When the (110) surface of HfTiSi2 (P21/m) (15.1 Å film) is calculated with PW91, the DOS near E_F (about ±0.2 eV) is 0.570 states/eV per atom.
We ran DFT-PBEsol on the (001) face of rock-salt gadolinium mononitride (d_slab = 14.8 Å) and found that its DOS near E_F (about ±0.2 eV) is 0.027 states/eV per atom, its spin polarisation in the vicinity of the Fermi level is 65.69 % and its highest spin moment of any atom is 6.811 Bohr magnetons.
We ran RPBE on alpha-elemental bismuth (remark: doubtful) and found that its DOS near E_F (about ±0.2 eV) is 0.074 states/eV per atom.
When the (0001) surface of hcp Ru (P63/mmc) (10.6 Å film) is calculated with DFT-PBEsol, the DOS near E_F (about ±0.2 eV) is 1.137 states/eV per atom.
When the (001) face of zirconium vanadium phosphide ZrVP (#62) (d_slab = 11.7 Å) is calculated with DFT-PBE, the DOS near E_F (about ±0.2 eV) is 0.743 states/eV per atom.
When a slab cut parallel to the (100) plane of ruthenium cobalt silicide RuCoSi2 (~9 Å thick) is calculated with DFT-r2SCAN, the DOS near E_F (about ±0.2 eV) is 0.436 states/eV per atom.
When the (0001) surface of hexagonal Mn3Ga (P63/mmc) (4.2 Å film) is calculated with DFT-PBE (remark: doubtful: the cells may be in different spin or electronic states, so their differences needn't come from the stated change), the DOS near E_F (about ±0.2 eV) is 1.500 states/eV per atom.
When the magnesium zinc silicide Mg2ZnSi2 (#13) is calculated with DFT-PBEsol, the DOS near E_F (about ±0.2 eV) is 0.258 states/eV per atom.